formula	symmetry	case	functional	result
2H-NbS2	P63/mmc	+2.4% biaxial strain in the (0001) plane	GW (G0W0@PBE)	electronic density of states near the Fermi level (within about 0.2 eV) 0.961 states/eV per atom
MoVS3Se	P3m1, no. 156	-	PBEsol+SOC	electronic density of states near the Fermi level (within about 0.2 eV) 0.363 states/eV per atom; highest spin magnetic moment among all atomic sites 0.676 Bohr magnetons; maximum magnitude of the site-projected orbital moment 0.001 Bohr magnetons
ScBiS	P4/nmm	-	PBEsol	electronic density of states near the Fermi level (within about 0.2 eV) 0.133 states/eV per atom
MoGe	Pm-3m, no. 221	on the lattice of MoSi	LDA	electronic density of states near the Fermi level (within about 0.2 eV) 1.137 states/eV per atom
LuRu3B	Pm-3m, no. 221	on the lattice of HfRu3B	MS2	electronic density of states near the Fermi level (within about 0.2 eV) 1.101 states/eV per atom
Sn3Pb3Si2	P3m1, no. 156	+1% biaxial strain in the (0001) plane, other dimensions held	PBEsol	electronic density of states near the Fermi level (within about 0.2 eV) 0.226 states/eV per atom; E(ε) − E(0) 1.807 meV/atom; average in-plane stress (tensile positive) 0.891 GPa
V5TaIr2	P-4m2	-	PBEsol	electronic density of states near the Fermi level (within about 0.2 eV) 0.675 states/eV per atom; Voigt–Reuss–Hill shear modulus 127.9 GPa; E_VRH 329.1 GPa; second-order elastic constant C11 488.2 GPa; second-order elastic constant C12 144.2 GPa; second-order elastic constant C13 145.1 GPa
Pt2B	P63/mmc, no. 194	+1.12% shear strain between [0001] and [11-20]	HSE06	electronic density of states near the Fermi level (within about 0.2 eV) 0.488 states/eV per atom; E(ε) − E(0) -0.072 meV/atom; τ -0.087 GPa
CrB-type zirconium monosilicide	-	+2% biaxial strain in the (010) plane	LAK	electronic density of states near the Fermi level (within about 0.2 eV) 0.291 states/eV per atom
Li2Al	Cmcm, no. 63	-	PBEsol	electronic density of states near the Fermi level (within about 0.2 eV) 0.262 states/eV per atom
ScCu4Ga	Cmmm, no. 65	on the lattice of YCu4Ga	r2SCAN	electronic density of states near the Fermi level (within about 0.2 eV) 0.502 states/eV per atom; directionally averaged bare plasma frequency 6.004 eV; (ρλ)_avg over directions 9.261 10⁻¹⁶ Ω m²
osmium dinitride	Pnnm, no. 58	-	PBEsol+SOC	electronic density of states near the Fermi level (within about 0.2 eV) 0.272 states/eV per atom
epsilon-titanium(II) oxide	-	-	WC	electronic density of states near the Fermi level (within about 0.2 eV) 0.166 states/eV per atom
Zr4B2TeSe	P-6m2	-	HSE06	electronic density of states near the Fermi level (within about 0.2 eV) 0.391 states/eV per atom
orthorhombic SrCuO2	-	at 7.5 GPa	optB88-vdW	electronic density of states near the Fermi level (within about 0.2 eV) 0.173 states/eV per atom
AuCu2Al	Pmmm, no. 47	-	r2SCAN+rVV10	electronic density of states near the Fermi level (within about 0.2 eV) 0.299 states/eV per atom; average v_F 9.735 10⁵ m/s